At the r2SCAN+rVV10//rev-vdW-DF2 level, the AlHCl* → AlH* + Cl* step on a θ-CuAl₂(101) slab with mixed Al/Cu termination (remark: this method puts whole depositions too far uphill) shows a reaction energy (each species adsorbed separately) of -0.02 eV.
According to optB88-vdW//rev-vdW-DF2, CHC* → CH* + C* on Ir(100) (remark: not checked against measurements) has a reaction energy (each species adsorbed separately) of -0.47 eV.